First-principles data

Ta$_{2}$TiZrSi$_{2}$ in Amm2, at 3 GPa / SCAN / density of states within about 0.2 eV of the Fermi level: 0.767 states/eV per atom
orthorhombic Cr2WTaP4 in Amm2 / rSCAN / density of states within about 0.2 eV of the Fermi level: 0.388 states/eV per atom